crystal & space group & method & lowest Γ-point phonon frequency excluding acoustic modes (imaginary reported as negative) [cm-1] \\
\hline
S6 Te2 Zr1 & C2/m, No. 12 & r2SCAN+D3(BJ) & -57.81 \\